Compound	Space group	System	Method	Result
yttrium orthoscandate	P63/mmc	uniaxial strain ε = +0.8% along [1-100]	DFT-PBE	elastic strain energy 0.428 meV/atom; uniaxial stress (tension positive) 1.363 GPa
BrFLiRb	R3m	-	DFT-PBEsol	calculated smallest direct gap 4.106 eV